Computed values

We ran HSE06 on C interstitial near the interface of SiO2 on both c-plane faces of 4H-SiC (model no. 3) (5.4 Å into the 4H-SiC from interface 2, the C face, (000-1), of 4H-SiC against SiO2, bonded to 1 C + 2 Si at charge +2, bonded to 4 Si at charge -2) (remark: one site in one model; this method missed its lab check) and found that its optical charge-transition level from charge +2 to +1, relative to the 4H-SiC VBM is 1.31 eV, its Franck-Condon relaxation energy in charge state +1 after the vertical transition from +2 is 0.54 eV, its optical charge-transition level from charge +1 to +2, relative to the 4H-SiC VBM is 0.24 eV, its Franck-Condon relaxation energy in charge state +2 after the vertical transition from +1 is 0.54 eV and its offset ΔQ of the potential energy minima in the configuration coordinate diagram, +2/+1 is 1.2 amu^½ Å.